According to DFT (r2SCAN), Cu5Rh5B2 (No. 216) has a lightness in the CIE L*a*b* color space of 82, an a* coordinate in CIELAB color space of 0.00, a CIELAB yellow-blue coordinate b* of 2 and a chroma C* of 2.